Relaxed structures from a DFT study of these cases:
- bulk polar (Pca21) Hf0.5Zr0.5O2; ordered alloy, stress-free
- bulk fcc Ir; stress-free
- a shorted capacitor of polar (Pca21) Hf0.5Zr0.5O2 (111) between Ir(111) electrodes; 6 cation planes thick, ordered alloy, fcc Ir strained to fit the film, abrupt single-domain model

They can include metastable forms, forms that only their symmetry keeps from distorting, and reference structures, such as a clean host or a free molecule. Many lattices were held, and may come from another functional. Learned potentials proposed many of the starting structures, and made any amorphous part.

A periodic stack of film and electrode (12 Hf, 35 Ir, 2 N, 48 O and 12 Zr atoms), relaxed in r2SCAN+rVV10 with its third lattice vector free:
109
Lattice="-3.4862 6.227 0 -7.2698 0 0 -1.766 -1.4143 29.4595" pbc="T T T"
Hf -8.976 3.239 0.167
O -3.453 2.009 0.499
O -9.085 5.329 0.907
O -6.996 3.062 0.96
O -0.68 0.42 1.631
O -4.607 3.759 1.894
O -3.36 -0.016 2.042
O -9.156 3.21 2.283
O -5.495 1.173 2.728
Hf -3.562 2.028 2.729
Zr -7.298 2.101 2.85
Zr -8.689 5.267 2.97
Hf -5.182 5.353 3.048
O -6.94 4.114 3.487
O -1.775 1.197 3.772
O -3.249 5.128 3.845
O -4.124 2.54 4.605
O -8.089 5.853 4.928
O -6.848 2.117 5.034
O -5.367 5.331 5.187
O -8.981 3.304 5.632
Hf -7.031 4.144 5.701
Zr -3.524 4.22 5.804
Zr -1.423 1.171 5.892
Hf -5.18 1.253 5.997
O -6.957 0.004 6.418
O -5.248 3.334 6.732
O -3.234 1.027 6.804
O -7.609 4.649 7.577
O -8.081 1.76 7.856
O -10.326 4.232 7.974
O -5.366 1.224 8.13
Hf -7.037 0.04 8.642
O -5.195 5.423 8.573
Zr -3.529 0.103 8.759
Zr -4.898 3.294 8.84
Hf -8.665 3.373 8.952
O -3.167 2.12 9.37
O -8.75 5.453 9.697
O -6.71 3.169 9.768
O -7.634 0.577 10.498
O -4.259 3.906 10.78
O -3.062 0.097 10.913
O -8.843 3.346 11.084
O -5.195 1.325 11.467
Hf -3.257 2.147 11.571
Zr -6.981 2.233 11.687
Zr -8.384 5.382 11.816
Hf -4.876 5.486 11.889
O -6.588 4.239 12.361
O -8.748 1.346 12.615
O -10.217 5.427 12.729
O -3.895 2.779 13.37
O -4.155 -0.063 13.629
O -6.497 2.219 13.909
O -8.623 3.68 14.053
O -5.055 5.477 14.071
Hf -6.751 4.349 14.546
Zr -8.292 1.323 14.626
Zr -10.468 4.319 14.606
Hf -4.813 1.36 14.878
O -6.694 0.118 15.4
O -2.816 1.698 15.465
O -4.856 3.42 15.588
N -4.045 -0.676 16.274
N -7.941 2.749 16.39
Ir -7.21 -0.174 17.54
Ir -9.303 1.637 17.484
Ir -8.679 4.315 17.481
Ir -4.145 3.44 17.62
Ir -4.613 0.751 17.663
Ir -6.588 2.502 17.732
Ir -6.058 5.253 17.656
Ir -5.665 -0.444 19.847
Ir -7.721 1.344 19.821
Ir -9.737 3.143 19.784
Ir -11.742 4.926 19.794
Ir -3.021 0.476 19.876
Ir -5.038 2.227 19.877
Ir -7.087 4.014 19.904
Ir -8.732 0.173 22.026
Ir -8.152 2.841 22.043
Ir -10.174 4.604 22.04
Ir -4.093 -0.717 22.055
Ir -6.116 1.08 22.053
Ir -3.495 1.937 22.101
Ir -5.54 3.741 22.075
Ir -7.186 -0.114 24.191
Ir -2.55 -1.006 24.291
Ir -4.552 0.796 24.314
Ir -9.231 1.659 24.287
Ir -6.603 2.555 24.286
Ir -11.26 3.451 24.273
Ir -8.641 4.337 24.273
Ir -8.237 -1.255 26.385
Ir -5.658 -0.399 26.422
Ir -7.636 1.364 26.406
Ir -9.709 3.156 26.412
Ir -3.01 0.466 26.49
Ir -5.08 2.279 26.529
Ir -7.119 4.037 26.529
O -9.686 3.092 28.388
O -2.857 0.235 28.537
O -5.1 2.735 28.632
O -7.277 3.931 28.904
O -7.417 -0.24 28.96
Hf -5.32 4.779 29.23
Zr -6.969 1.758 29.382
Zr -9.169 4.813 29.397

A periodic stack of film and electrode (12 Hf, 35 Ir, 2 N, 48 O and 12 Zr atoms), relaxed in r2SCAN+rVV10 with its third lattice vector free:
109
Lattice="-3.4862 6.227 0 -7.2698 0 0 0.7283 2.2899 29.7441" pbc="T T T"
Zr -5.167 3.178 0.001
Hf -8.992 3.25 0.07
O -3.421 1.963 0.487
O -7.047 2.981 0.899
O -8.973 5.317 0.888
O -0.58 0.372 1.697
O -4.658 3.643 2.035
O -1.898 3.206 2.246
O -6.847 6.246 2.152
O -5.499 1.152 2.785
Hf -3.536 2.017 2.767
Zr -7.282 2.118 2.838
Zr -8.694 5.263 2.963
Hf -5.177 5.339 3.036
O -6.971 4.109 3.501
O -1.707 1.21 3.795
O -3.241 5.07 3.879
O -4.068 2.473 4.675
O -8.122 5.81 4.985
O -6.828 2.123 5.078
O -5.371 5.318 5.176
O -1.701 3.278 5.714
Hf -7.026 4.138 5.713
Zr -3.508 4.209 5.807
Zr -1.415 1.16 5.894
Hf -5.169 1.237 6.012
O -3.194 6.222 6.457
O -3.218 0.975 6.846
O -5.222 3.34 6.76
O -7.575 4.61 7.627
O -0.827 1.723 7.919
O -3.043 4.231 8.019
O -5.363 1.211 8.149
O -5.186 5.406 8.638
Hf -3.248 6.255 8.662
Zr -6.995 6.322 8.768
Zr -4.899 3.289 8.853
Hf -1.38 3.361 8.96
O -3.18 2.111 9.411
O -8.727 5.456 9.728
O -6.701 3.111 9.811
O -3.821 6.749 10.574
O -4.273 3.889 10.819
O -6.529 6.317 10.969
O -1.564 3.337 11.116
O -5.186 1.286 11.615
Hf -3.244 2.146 11.582
Zr -7.019 2.194 11.712
Zr -8.368 5.385 11.813
Hf -4.847 5.464 11.951
O -6.605 4.215 12.398
O -1.51 1.344 12.694
O -2.896 5.327 12.794
O -3.92 2.809 13.371
O -7.649 6.011 13.769
O -6.61 2.193 13.882
O -5.02 5.494 14.146
O -1.361 3.522 14.446
Hf -6.738 4.267 14.547
Hf -4.884 1.375 14.719
Zr -3.229 4.273 14.718
Zr -1.069 1.284 14.778
O -2.703 6.37 15.342
O -2.984 1.676 15.455
O -5.059 3.378 15.495
Ir -9.361 6.764 17.371
Ir -3.184 1.46 17.491
Ir -0.618 2.37 17.507
Ir -5.255 3.274 17.514
Ir -7.314 4.986 17.453
Ir -2.624 4.152 17.56
Ir -4.678 5.914 17.555
Ir -6.325 2.045 19.641
Ir -7.803 6.514 19.617
Ir -3.721 2.943 19.674
Ir -1.093 3.856 19.734
Ir -5.778 4.728 19.685
Ir -3.134 5.627 19.733
Ir -5.17 7.405 19.701
Ir -4.79 1.768 21.88
Ir -2.167 2.672 21.926
Ir -6.835 3.559 21.881
Ir -4.208 4.439 21.881
Ir -1.593 5.328 21.933
Ir -6.239 6.227 21.928
Ir -3.622 7.124 21.919
Ir -5.263 3.292 24.035
Ir -0.596 2.387 24.124
Ir -4.672 5.945 24.079
Ir -9.308 6.828 24.12
Ir -6.718 7.726 24.081
Ir -2.625 4.175 24.151
Ir -7.314 5.054 24.165
Ir -6.2 2.148 26.252
Ir -3.736 2.961 26.283
Ir -5.732 4.724 26.273
Ir -5.126 7.459 26.347
Ir -3.078 5.698 26.36
Ir -7.813 6.527 26.423
Ir -0.991 3.89 26.658
N -4.704 5.863 27.482
N -2.332 2.669 27.556
O -7.354 6.781 28.409
O -0.376 3.902 28.676
O -4.893 3.455 29.125
O -2.666 6.533 29.097
Hf 0.672 2.287 29.561
O -4.822 7.574 29.689
Zr -6.624 8.485 29.683
